| formula | system | method | remark | E_ads of the molecule (negative = bound) [eV] |
|---|---|---|---|---|
| pristine TiN(100) | bis(ethylcyclopentadienyl)ruthenium adsorbed on a full inhibitor layer of butylsilane (bound by SiH3(nBu) → SiC4H11* + ½ H2; 5.6 per nm²), 1.78 nm² cell | r2SCAN+rVV10 | not checked against measurements | -0.49 |